DFT results

compound; symmetry; theory; remark; result; measured
Ba4Cu2O7; P2_1/c; r2SCAN+U; -; four-phonon scattering fraction for heat-carrying modes at 300 K from the Boltzmann transport equation with r2SCAN+U 5.1 %; -
K2Dy4Cu4S9; C2/m; r2SCAN+rVV10; -; E_f -1.68 eV/atom; -
Zr3Fe8Sn; R3m; r2SCAN+DMFT at 600 K with a fixed double counting; -; "daylight transmittance of a 10 nm film of the metal from dynamical mean-field theory 17 %; E_g from paramagnetic DMFT optics 0.0 eV; conductivity spectral weight from 0 to 0.5 eV in DMFT, normalised to its band-theory value 91 %; DMFT absorption coefficient at 5000 nm 27.6 per μm; R(5000 nm) from DMFT 83 %; share of incident solar energy absorbed by a flat surface in DMFT 36.1 %"; -
MgAl2Se2S2; R-3m; r2SCAN+rVV10; -; computed bandgap energy 2.81 eV; -
ScNi4P3; Pnma; r2SCAN; the magnetic order is undecided; total magnetic moment per atom 0.06 μB per atom; -
FeB2; Pnma; PBEsol; -; "modulus of rigidity (G) 249 GPa; modulus of elasticity 597 GPa"; -
Li2Er2B2SeO10; P2_1/c; r2SCAN; -; E_f -2.55 eV/atom; -
ScCuSi; P-62m; r2SCAN; -; "density 4.90 g/cm3; decomposition energy (negative if stable) -46 meV atom⁻¹; cohesive energy 4.89 eV/atom; Fermi-level density of states 0.16 per eV per atom"; density = 4.85 g/cm³ (Fe2P type, X-ray density, X-ray powder diffraction)